Simulation summary

We ran LDA on the (10-10) MgZrSb$_{2}$ surface (P-3m1, No. 164) (14.1 Å thick film) (remark: doubtful: it includes the strain energy of another functional's geometry) and found that its γ$_{surf}$ is 0.97 J/m². When the (100) KNa$_{2}$P surface (Pmmn, No. 59) (4.9 Å thick film) is calculated with LDA (remark: doubtful: it includes the strain energy of another functional's geometry), the γ$_{surf}$ is 0.38 J/m². When the PtTl2Cl5Br(100) surface (I4mm) (6.9 Å thick film) is calculated with HSE06, the γ$_{surf}$ is 0.06 J/m². When the (110) Co$_{2}$P$_{2}$O$_{7}$ surface (C2/m, No. 12) (10.0 Å thick film) is calculated with r2SCAN+rVV10 (remark: doubtful: it includes the strain energy of another functional's geometry), the γ$_{surf}$ is 0.65 J/m². When the (110) WIr$_{2}$Al surface (P4/mmm, No. 123) (6.0 Å thick film) is calculated with r²SCAN, the γ$_{surf}$ is 3.06 J/m². When the (10-10) surface of hexagonal YH3O3 (P63/m) (10.8 Å film) is calculated with r²SCAN, the γ$_{surf}$ is 0.36 J/m². We ran MACE-MPA-0 (machine-learned potential) on the (100) LaIn$_{6}$ surface (P4/nbm, No. 125) (9.8 Å thick film) and found that its γ$_{surf}$ is 0.54 J/m². When the (10-11) Pt$_{6}$Ga$_{8}$Ge surface (R-3, No. 148) (11.8 Å thick film) is calculated with HSE06 (remark: doubtful: it includes the strain energy of another functional's geometry), the γ$_{surf}$ is 1.37 J/m². We ran BEEF-vdW on the (001) Ti$_{4}$C$_{2}$O surface (C2/m, No. 12) (13.9 Å thick film) (remark: doubtful: it includes the strain energy of another functional's geometry) and found that its γ$_{surf}$ is 2.20 J/m². We ran LAK on the (11-20) surface of AlBN2 (R3m) (4.3 Å film) (remark: doubtful: it includes the strain energy of another functional's geometry) and found that its γ$_{surf}$ is 1.72 J/m². When the (001) Au$_{2}$Al surface (Pnma, No. 62) (8.9 Å thick film) is calculated with r²SCAN, the γ$_{surf}$ is 1.07 J/m². We ran HSE06 on the (101) ordered TiIn$_{0.8}$Al$_{0.2}$ surface (P4/mmm, No. 123) (11.6 Å thick film) (remark: doubtful: it includes the strain energy of another functional's geometry) and found that its γ$_{surf}$ is 1.77 J/m². We ran vdW-DF2 on the (110) monoclinic V$_{6}$C$_{5}$ surface (C2/m, No. 12) (8.4 Å thick film) (remark: doubtful: it includes the strain energy of another functional's geometry) and found that its γ$_{surf}$ is 2.44 J/m². When the (110) Zr$_{2}$ZnIn surface (P4/mmm, No. 123) (8.6 Å thick film) is calculated with PET-MAD-S 1.6 (machine-learned potential), the γ$_{surf}$ is 1.64 J/m². When the (11-20) surface of InAl3P2Sb2 (P3m1) (10.4 Å film) is calculated with r²SCAN, the γ$_{surf}$ is 0.56 J/m². We ran BEEF-vdW on the (110) tetragonal GeP surface (I4mm, No. 107) (7.5 Å thick film) (remark: doubtful: it includes the strain energy of another functional's geometry) and found that its γ$_{surf}$ is 0.55 J/m². When the (110) NaCaCoH$_{6}$ surface (F-43m, No. 216) (4.9 Å thick film) is calculated with SevenNet-0 (machine-learned potential), the γ$_{surf}$ is 0.37 J/m². When the (111) Sc$_{6}$Ga$_{2}$N surface (Fm-3m, No. 225) (10.0 Å thick film) is calculated with PET-MAD-S 1.6 (machine-learned potential), the γ$_{surf}$ is 1.38 J/m². When the (100) CoCu$_{4}$Al$_{5}$ surface (C2/m, No. 12) (15.0 Å thick film) is calculated with MACE-MPA-0 (machine-learned potential), the γ$_{surf}$ is 1.53 J/m². When the (10-10) Sc$_{2}$TiB$_{6}$ surface (P6/mmm, No. 191) (13.9 Å thick film) is calculated with r²SCAN, the γ$_{surf}$ is 3.06 J/m². When the (101) ordered Ta$_{0.1}$Nb$_{0.9}$ surface (P4/mmm, No. 123) (6.4 Å thick film) is calculated with r²SCAN, the γ$_{surf}$ is 2.62 J/m². We ran PBEsol on the (110) Sc$_{2}$NbZn surface (P4/mmm, No. 123) (8.7 Å thick film) and found that its γ$_{surf}$ is 1.32 J/m². We ran r2SCAN+rVV10 on the (001) Bi$_{2}$SSe$_{2}$ surface (Pnma, No. 62) (5.8 Å thick film) and found that its γ$_{surf}$ is 0.46 J/m². When the (100) YSc$_{4}$AlN$_{6}$ surface (C2/m, No. 12) (9.5 Å thick film) is calculated with HSE06 (remark: doubtful: it includes the strain energy of another functional's geometry), the γ$_{surf}$ is 2.74 J/m². When the (101) surface of AmOCl (P4/nmm) (10.2 Å film) is calculated with r²SCAN, the γ$_{surf}$ is 0.88 J/m². We ran PBEsol on the (110) MnFePtNi$_{3}$ surface (P4mm, No. 99) (5.6 Å thick film) and found that its γ$_{surf}$ is 2.34 J/m². We ran SevenNet-0 (machine-learned potential) on the (001) surface of BiGaO3 (P21/c) (15.1 Å film) and found that its γ$_{surf}$ is 0.34 J/m². When the (11-20) BaAuSn surface (P-6m2, No. 187) (12.2 Å thick film) is calculated with WC (remark: doubtful: it includes the strain energy of another functional's geometry), the γ$_{surf}$ is 0.88 J/m². When the (10-10) PdNi$_{3}$ surface (R-3m, No. 166) (5.9 Å thick film) is calculated with SOGGA (remark: doubtful: it includes the strain energy of another functional's geometry), the γ$_{surf}$ is 2.37 J/m². We ran MACE-MPA-0 (machine-learned potential) on the (100) ScZrSi surface (P4/nmm, No. 129) (12.0 Å thick film) and found that its γ$_{surf}$ is 1.51 J/m². We ran HISS on the (100) surface of Rb2PdH4 (P42/mnm) (14.5 Å film) (remark: doubtful: it includes the strain energy of another functional's geometry) and found that its γ$_{surf}$ is 0.19 J/m². When the (100) Ti$_{2}$Si surface (I4/mcm, No. 140) (6.1 Å thick film) is calculated with HSE12s (remark: doubtful: it includes the strain energy of another functional's geometry), the γ$_{surf}$ is 2.98 J/m².